First-principles data

Within RPBE on r2SCAN geometries, interstitial W (W_i) diffusion in MoN (molybdenum mononitride) in Pnma (b < c < a) (remark: not checked against measurements; the perfect host can distort, which makes this less sure) is found to have a migration energy along [010] of 2.38 eV, a migration barrier in all three dimensions of 2.44 eV, a dissolution energy of W at the rate-limiting saddle point (reference: bulk tungsten) of 10.59 eV, a ΔE (true interstitial − most stable form, on a host atom's site) of 0.28 eV and a direct interstitial hopping barrier (no intermediate substitutional configuration) of 2.46 eV.
Al replacing Ir at the coincidence heterointerface of IrAl(110) and the Ta-terminated (0001) face of WC-prototype TaN (interface area per antisite atom 1.14 nm², commensurate at 9:16 surface cells, 5.9° twist, TaN strains -0.4% / -4.2%) was studied in RPBE (remark: the same calculation in r2SCAN missed its lab check; an idealized interface, with no sites tried inside the TaN; the conductor would break within itself first), where its change in work of separation per antisite atom from the Rice–Wang model, antisite on the TaN fracture surface, negative for embrittlement equals -0.17 eV.
A Sn atom (in C6H18N3Sn; bonded to 3 N, and to Si of the surface) of reacted Sn(NMe2)4 (split into C6H18N3Sn (on Si) and C2H6N (on Si)) on Si(100)-(2×1), with one H on each dimer atom (coverage 0.85 per nm²) was studied in r2SCAN on r2SCAN+rVV10 geometries (remark: other products may be lower), where its initial-state Bader charge of Sn (no core hole) equals 1.61 e, its atoms-in-molecules (AIM) charge on Sn with the core vacancy present and its charge counted equals 1.63 e and its ΔN_Bader of the adsorbate (core-hole state minus ground state, overestimates charge transfer) equals 0.53.
Within DD-PBE0, H_i in a-In-Ga-Zn-O (In:Ga:Zn = 1:1:4) (N = 156 atoms, sample 2) (remark: a learned potential made the glass; the activation energy is too high, to judge by measurements) is found to have an effective long-range hopping barrier with the deepest site as energy zero, charge +1 of 1.40 eV.
the gas-phase reaction Ni(MeCp)2 + HF → Ni(MeCp)F + MeCpH was studied in CCSD(T)//PBE0-D3(BJ) (remark: not checked against measurements; the program warned about an electronic state), where its heat of reaction at 298 K (ΔH, negative if exothermic) equals 91.7 kJ mol⁻¹.
Within ωB97M-V//ωB97X-D3(BJ), the gas-phase dissociation GeH3(NMe2)⁺ → GeH3 + NMe2⁺ (remark: not checked against measurements; a ground state's spin is unsure; the ion is taken intact, though it has a lower isomer) is found to have a ΔE_diss(0 K) of 4.08 eV.
Within r2SCAN+rVV10, the etch step (*Ge)(*GeH)2GeF + HF(g) + NH3(g) → (*Ge)(*GeH)GeF2 + *GeH2 + NH3(g) (HF breaking the Ge-Ge chain bond, with NH3 as the proton's relay) on Ge(110), with one H on each top Ge atom (1.36 nm² cell) is found to have a barrier ZPE correction (referenced to the adsorbed initial state) of -0.12 eV, a ZPE correction to ETS (referenced to the separated reactants) of 0.03 eV, a vibrational zero-point term in the energy of co-adsorption of both unreacted molecules of 0.15 eV and a ΔE_ZPE (separated reactants → separated products) of 0.01 eV.
the gas-phase dissociative electron attachment e⁻ + Zn(acac) → Zn + acac⁻ (acac: acetylacetonato) was studied in ωB97M-V//ωB97X-D3(BJ) (remark: not checked against measurements), where its thermodynamic energy threshold E_thr at 0 K equals -1.08 eV.
Within DFT-r2SCAN, wurtzite AlN with La on 16.7% of the cation sites ((0001) film at +1% biaxial strain, one quasi-random Al40La8N48 cell, uniform polarization reversal through the layered hexagonal structure) (remark: the same calculation in r2SCAN+rVV10 missed its lab check; real films switch at far lower fields) is found to have a homogeneous-switching coercive field from the path's steepest slope, forward of 36.4 MV/cm and a homogeneous-switching coercive field from the path's steepest slope, backward of 34.7 MV/cm.
An O atom (bonded to 2 In and 1 Ga at 1.80 to 2.20 Å) in amorphous InGaZnO4 of low density (5.24 g/cm³) (defect-free, quenched sample 3) was studied in r2SCAN with semicore states (remark: such values missed their lab check; a learned potential made the glass), where its ¹⁷O quadrupolar coupling constant C_Q equals 4.34 MHz.
the gas-phase ion-pair dissociation e⁻ + WOF → WF⁺ + O⁻ + e⁻ was studied in CCSD(T)//ωB97X-D3(BJ) (remark: not checked against measurements), where its thermodynamic energy threshold E_thr at 0 K equals 14.40 eV.
The etch step *MgBr + HBr(g) → *MgBr-Br + H (on 1 O) (HBr splitting its H-Br bond; once the site has reacted with 1 HBr) on bare MgO(100) (1.41 nm² cell) was studied in HSE06-D3(BJ)//r2SCAN+rVV10 (remark: not checked against measurements), where its adsorption energy of the pre-reaction complex (negative if exothermic) equals -0.80 eV.
CH3C(N)CHO* + O* → CH3C(N)CO* + OH* on Cu(111) was studied in harmonic transition-state theory on optB88-vdW//rev-vdW-DF2 (remark: the same calculation in rev-vdW-DF2 missed its lab check on barriers), where its base-10 logarithm of the per-site forward rate constant in s⁻¹ at 200 °C and unit coverages equals 3.3, its base-10 logarithm of the per-site forward rate constant in s⁻¹ at 300 °C and unit coverages equals 5.2, its base-10 logarithm of the per-site forward rate constant in s⁻¹ at 400 °C and unit coverages equals 6.6 and its log10 of the backward rate constant in site⁻¹ s⁻¹ at 300 °C and unit coverages equals 5.3.
The etch reaction LaF3(s) + 3 H(Me2amd)(g) → La(Me2amd)3(g) + 3 HF(g) (Me2amd = N,N'-dimethylacetamidinate) of LaF3 in its bulk form in P-3c1 was studied in r2SCAN+rVV10, where its overall ΔE per removed atom equals 6.36 eV.
Within DFT-PBEsol, InMo6S8 Chevrel phase (structure optimized with r2SCAN) is found to have a ballistic-limit conductance per cross-sectional area, current crossing the (0001) plane of 0.245 ×10¹⁵ S/m², a ballistic-limit conductance per cross-sectional area, current crossing the (10-10) plane of 0.182 ×10¹⁵ S/m², a ballistic-limit conductance per cross-sectional area, current crossing the (11-20) plane of 0.179 ×10¹⁵ S/m² and a ballistic-limit conductance per cross-sectional area, current crossing the (10-11) plane of 0.214 ×10¹⁵ S/m².
an Ir atom occupying an W site in amorphous WN (unweighted average over sites) was studied in RPBE on r2SCAN geometries (remark: not checked against measurements; a learned potential made the glass; sites were chosen for an easy hop of the host's atom), where its Em into a neighbouring V_W equals 0.96 eV.
As on Si's site next to B on Si's site in alpha-quartz SiO2 in P3221 (charge -1, spin 1/2, about C1 symmetry, nucleus: Si with 4 O at 1.60 to 1.63 Å, 3.19 Å from the atom with the most spin) was studied in DD-PBE0 on HSE06 geometries (remark: this charge is never the stable one; the isotropic part lacks core polarization), where its A_iso(²⁹Si) equals -3.40 MHz and its axial spin-dipolar term b of the ²⁹Si A-tensor (A∥ = a_iso + 2b) equals -2.33 MHz.
Within optB88-vdW//rev-vdW-DF2, the reaction Ru(chd)(CO)3* → Ru(chd)(CO)2* + CO* on Ru(0001) precovered with 7.5 H per nm² (1.59 nm² cell, chd: 1,3-cyclohexadiene) (remark: the same calculation in rev-vdW-DF2 missed its lab check on clean surfaces' barriers) is found to have an activation barrier relative to the adsorbed reactant of 0.04 eV, a transition-state energy referenced to the vapour-phase reactant of -3.20 eV and a ΔETS relative to the clean surface (gas-phase reference for both) of 0.14 eV.
[Ni(C5H7O2)(OH)(H2O)3](aq) (octahedral, triplet, ligand bound by 2 carbonyl O; ligand, in any protonation state: acetylacetonate) was studied in B3LYP-D4/C-PCM with 12 explicit outer waters, where its mean bond length from Ni to the ligand's carbonyl O equals 2.053 Å, its average nickel–hydroxide bond distance equals 2.044 Å, its average nickel–water bond length equals 2.145 Å, its number of H-bonds donated to outer-shell waters equals 6 and its count of accepted hydrogen bonds from outer-sphere water equals 7.
the gas-phase dissociative ionization e⁻ + Co(NH2)(chd) → Co(chd)⁺ + NH2 + 2 e⁻ (chd: 1,3-cyclohexadiene) was studied in r2SCAN-D4//ωB97X-D3(BJ) (remark: not checked against measurements; a ground state's spin is unsure), where its thermodynamic energy threshold E_thr at 0 K equals 9.50 eV.
Within rev-vdW-DF2 on r2SCAN+rVV10 geometries, the reaction Si-O + HF → Si-F + H-O of one molecule with one Si-O bond in Al2SiO5 in non-crystalline form (at the bond giving the lowest saddle point located) (remark: barely checked against measurements; a learned potential made the glass; probably about 0.2 eV too low, to judge by coupled cluster on molecules; the search is unsure in glasses with a metal; the molecule may have easier ways to react; the attacked bond doesn't fully break) is found to have a barrier to reaction from the molecule's energetically most favourable state beside the bond of 0.08 eV.
Within r2SCAN on r2SCAN+rVV10 geometries, a C atom (bonded to 2 H, C and Si) of intact adsorbed Si(nPr)(OMe)3 on hydroxyl-covered monoclinic HfO2(-111) with OH densities of 2.3 nm⁻² (terminal) and 2.3 nm⁻² (bridging) (adsorbate coverage of 0.76 per nm²) is found to have an initial-state Bader charge of C (no core hole) of -0.64 e, an atoms-in-molecules (AIM) charge on C with the core vacancy present and its charge counted of -1.35 e and a ΔN_Bader of the adsorbate (core-hole state minus ground state, overestimates charge transfer) of 0.14.
HfCl4 adsorbed on a full inhibitor layer of butylphosphonic acid (bound by BuPO3H2 + OH* → PC4H10O3* + H2O; 3.4 per nm²) on amorphous TiO2 film surface with an areal OH density of 4.1/nm² (surface cell area 1.46 nm²) was studied in transition-state theory on ωB97M-V//r2SCAN+rVV10 (remark: not checked against measurements; one patch of a glass that a learned potential made; with estimated vibrations), where its Arrhenius activation energy for molecular desorption (250 °C) equals 1.86 eV, its common logarithm of k_des in s⁻¹ for the molecularly adsorbed species leaving intact at 150 °C equals -4.8, its common logarithm of k_des in s⁻¹ for the molecularly adsorbed species leaving intact at 250 °C equals -0.5 and its common logarithm of k_des in s⁻¹ for the molecularly adsorbed species leaving intact at 350 °C equals 2.3.
Within rev-vdW-DF2, SiI2 on the Ni/Si-terminated (111) surface of NiSi (remark: the surface itself rearranges; a bond is so stretched that an adsorbate may be little more than its pieces; some starts fell apart, so it may be short-lived) is found to have a ΔZPVE on adsorption of 0.03 eV, a q_ads (Bader) of -0.32 e, a ΔΦ_ads at an area of 1.16 nm² per adsorbate of 0.05 eV and an ω_max of the adsorbate (harmonic) of 365 1/cm.
Within LAK on r2SCAN geometries, an O atom (bonded to 1 In, 1 Ga and 1 Zn; 3.15 Å from the defect) at interstitial H (charge -1; as a hydroxyl; nearest metals Ga at 2.3 Å, In at 2.5 Å, In at 2.7 Å, In at 2.9 Å and Zn at 3.2 Å) in In-Ga-Zn oxide (amorphous, 2:2:1 metal atomic ratio) (remark: such values missed their lab check; a learned potential made the glass; metals trap two of the electrons, and in HSE06 such forms are almost never as stable as charge +1) is found to have a ¹⁷O quadrupolar coupling constant C_Q of -5.61 MHz.
Within HSE06 ΔSCF on r2SCAN geometries, an In atom (with a share of the trapped electrons; neighbours O at 2.08, 2.09, 2.14 and 2.14 Å; H at 1.98 Å; nearest metal Zn at 3.11 Å; 1.98 Å from the defect) at an O vacancy holding one H (charge -1; as H on metal; the missing O was bonded to 3 In and 1 Zn; nearest metals In at 1.7 Å, In at 2.1 Å, In at 2.5 Å, In at 2.7 Å and Zn at 3.7 Å) in In-Ga-Zn oxide (amorphous, 3:1:2 metal atomic ratio) (remark: not checked against measurements; a learned potential made the glass; it may ionize in a larger cell; metals trap two of the electrons, and in HSE06 such forms are almost never as stable as charge +1; without the cell's charged background, about 0.2 eV higher per unit of positive charge) is found to have a ΔBE(In 3d) relative to the In mean in the defect-free film of -0.46 eV.
Within harmonic transition-state theory on rev-vdW-DF2, the bond-breaking step Si2H6* → SiH3SiH2* + H* on oxygen-precovered molybdenum (110), 8.0 O nm⁻² (supercell area of 1.12 nm²) (remark: this method missed its lab check on clean surfaces' barriers; the layer rearranges into a higher form than its reference, and a lower one may exist) is found to have a log₁₀ of the reaction probability per gas-surface collision at 300 °C, without blocking by the layer of 0.0.
Within ωB97M-V/SMD//B3LYP-D4, the aqueous reaction Si(NHSiH3)(OH)2-NHSiH3 + F⁻ (Si–N cleavage, SiN_x cluster model) (3 additional explicit H₂O, etchant at 1 mol L⁻¹, associative reaction path) (remark: this method missed its lab check; the change with temperature is unreliable; ωB97M-V's Si-N barriers are far below those from measured etch rates) is found to have an overall free-energy barrier ΔG‡ (80 °C, largest climb from the reactants or any earlier minimum) of 77.9 kJ mol⁻¹ and a log10 k (Eyring, per bond, k in s⁻¹, 80 °C, 1 M etchant) of 1.3.
Within DFT-HSE06, Cu on the Ga site in beta-gallia in C2/m (charge +1, spin 3/2, on the Ga site with 6 O at a mean 2.00 Å, about Cs symmetry, nucleus: O with 3 Ga at 1.89 to 2.04 Å, 3.24 Å from the atom with the most spin) is found to have a ¹⁷O hyperfine coupling (Axx + Ayy + Azz)/3 of -21.2 MHz, a ¹⁷O dipolar hyperfine coupling T (A∥ = a_iso + 2T) of -19.4 MHz, an eQV_zz/h at the ¹⁷O nucleus of -1.76 MHz, a η of 0.26, an atomic spin population (Voronoi partitioning) of 0.347 electrons and a site-projected net spin of s character (PAW sphere) of 0.010 electrons.
Within r2SCAN+rVV10, one Cl2 molecule in organosilicate glass (SiCOH) with CH3/Si = 2/3 (Si27C18O45H54 model) (deepest energy well in a single cell, centered 2.87 Å from the closest atom of the undisturbed matrix, with a closest contact of 2.72 Å between Cl and O) (remark: not checked against measurements; the glass is a bond-switching model; for the intact gas, which may also react with the glass) is found to have a solution energy E_sol (gas-phase reference, negative = bound) of -0.45 eV and a zero-point energy (ZPE) contribution to the energy of solution of 0.02 eV.
the dissociation step *Ir(CH3)(CO)3 → *Ir(CO)3 + *CH3 on the (110) facet of IrAl terminated by both Al and Ir was studied in rev-vdW-DF2 (remark: this method missed its lab check), where its activation barrier relative to the adsorbed reactant equals 1.02 eV.
Within transition-state theory on rev-vdW-DF2//r2SCAN+rVV10 (no better than guessing on published processes), the initial uptake of tetrakis(tert-butoxo)hafnium after the inhibitor pyridine (100 Pa; a layer with a one-molecule gap in each cell wherever it stays) on clean Cu(111) vs. a-Si3N4 bearing 4.3 NH2/nm² and 4.3 NH/nm² (at 10 Pa precursor) (remark: this method missed its lab check on sticking probabilities; first steps on ideal surfaces, not a film's selectivity; one patch of a glass that a learned potential made; the limits are for a further step that takes 1 s or no time; the slab has a lower form; this approach missed its lab check on selectivity; uptake on Cu(111) is rough) is found to have a lower bound on the orders of magnitude by which uptake is faster on Cu(111) than on Si3N4 at 250 °C of -3.2, a lower bound on the orders of magnitude by which uptake is faster on Cu(111) than on Si3N4 at 350 °C of -4.1, an upper bound for the uptake rate on Cu(111) relative to that on Si3N4, as log10, at 250 °C of -0.3 and an upper bound for the uptake rate on Cu(111) relative to that on Si3N4, as log10, at 350 °C of 0.2.